Within transition-state theory on r2SCAN+rVV10, one copper adatom on a 1×1 commensurate ruthenium overlayer two atomic layers thick on Pt(111) (remark: not checked against measurements; the added element's arrangement is assumed) is found to have a rate per path of hopping in the easiest direction (25 °C) of 1.4e+10 s⁻¹ and a rate per path of hopping in the easiest direction (100 °C) of 4e+10 s⁻¹.